First-principles data

crystal, system, functional, remark, solution energy (taking up monoclinic TaON and giving off monoclinic ZrO2) [eV per Ta]
vacuum-separated ZrO2 (001) slab containing 6 cation planes and constructed from the non-centrosymmetric orthorhombic structure (space group Pca2_1), "polar axis c, 1×2 cell, 2 OH⁻ on the positive face and 2 H⁺ on the negative face, co-doped with 1 Ta for Zr and 1 N for O per 53 Å² cell, dopants in the outermost cation layer at the positive face", one-shot HSE06 on r2SCAN+rVV10 orbitals and geometries, not checked against measurements; includes a lasting rearrangement of the host, -0.638